We ran PBE on GeSnO₄ in Cmmm (remark: without LO-TO splitting) and found that its ω_max(Γ) is 744 cm⁻¹.
We ran r2SCAN on Ca2CrV2O9 in P21 and found that its maximum spin magnetic moment on a single atom is 1.030 μ_B.
When MnNi in Amm2 (+1% [010] uniaxial strain) is calculated with PBEsol, the largest Mn–ligand distance in the first coordination shell is 2.532 Å and the average transverse strain is -0.233 %.
We ran r2SCAN on zincblende cadmium(II) telluride in F-43m and found that its calculated minimum direct band gap is 1.150 eV. As measured, it has a band gap of 1.45 eV (bulk).